Calculated properties

crystal  space group  system  method  remark  result
titanium disilicide  Fddd, orthorhombic  randomly located hydrogen interstitial defects (H_i), 11.9 per 100 lattice sites, atoms at rest, averaged over directions  r2SCAN + Kubo-Greenwood on PBEsol geometries  not checked against measurements; the extrapolation to zero broadening is over 20% unsure  residual resistivity 17.4 μΩ cm; residual resistivity per defect concentration 1.5 μΩ cm per % of sites
TiAl  P4/mmm  randomly placed Al vacancies, 11.8 per 100 lattice sites, or 24% of the Al sites, atoms at rest, averaged over directions  LDA + Kubo-Greenwood on PBEsol geometries  not checked against measurements; the lattice partly rebuilt itself on relaxing; a cell changed shape, which a film might not allow  residual resistivity 186 μΩ cm; residual resistivity per defect concentration 16 μΩ cm per % of sites
nickel disilicide  Fm-3m, cubic  randomly located nitrogen interstitial defects (N_i), 5.8 per 100 lattice sites, atoms at rest, averaged over directions  PBEsol + Kubo-Greenwood  not checked against measurements; not fully relaxed  residual resistivity 109 μΩ cm; residual resistivity per defect concentration 19 μΩ cm per % of sites
moly disilicide  I4/mmm, tetragonal  randomly distributed substitutional Mo on Si sites, 3.2 per 100 lattice sites, or 5% of the Si sites, atoms at rest, averaged over directions  PBEsol + Kubo-Greenwood  not checked against measurements; the true value may be far higher, owing to localization; the host has few or slow carriers, so it may be off severalfold; run without spin, though such a defect may be magnetic  residual resistivity 384 μΩ cm; residual resistivity per defect concentration 120 μΩ cm per % of sites
Ta2Si (amorphous)  -  melt-quenched, atoms at rest  r2SCAN + Kubo-Greenwood on PBEsol geometries  this method missed its lab check on glasses; a learned potential made the glass  residual resistivity 184 μΩ cm
zirconium(III) nitride  Fm-3m, cubic  randomly distributed substitutional Al on Zr sites, 12.0 per 100 lattice sites, or 24% of the Zr sites, atoms at rest, averaged over directions  LDA + Kubo-Greenwood on PBEsol geometries  not checked against measurements  residual resistivity 72.5 μΩ cm; residual resistivity per defect concentration 6.0 μΩ cm per % of sites
amorphous WC  -  melt-quenched, atoms at rest  r2SCAN + Kubo-Greenwood on PBEsol geometries  this method missed its lab check on glasses; some light atoms bonded to each other; a learned potential made the glass  residual resistivity 195 μΩ cm
vanadium disilicide  P6_222, hexagonal  disorder due to antisite defects, long-range order parameter 0.90, where 1 is ordered and 0 random, atoms at rest, averaged over directions  PBEsol + Kubo-Greenwood  not checked against measurements; the host has few or slow carriers, so it may be off severalfold  residual resistivity 148 μΩ cm